{"formula": "C-on-Si substitutional center near the interface of SiO2 with the polar basal planes of 4H-SiC", "case": "1.4 Å into the 4H-SiC from interface 2, the C face, (000-1), of 4H-SiC against SiO2", "xc": "TASK", "remark": "one site in one model; one charge is only metastable; the same calculation in HSE06 missed its lab check", "+1/0 CTL referenced to the 4H-SiC VBM [eV]": -0.32, "0/-1 CTL referenced to the 4H-SiC VBM [eV]": 3.20}